Crystal & Symmetry & Theory & Highest zone-centre vibrational wavenumber excluding the longitudinal-optical (LO) shift [cm⁻¹] & Fraction of the total IR intensity in the strongest line [%] & Maximum IR mode intensity [km/mol per formula unit] & Total integrated infrared absorption intensity per unit volume [km/mol per Å³] \\
\hline
monoclinic BaSr$_{2}$Y$_{2}$Cu$_{2}$PtO$_{10}$ & #8 & r2SCAN+U & 652 & 12 & 1379 & 44.53 \\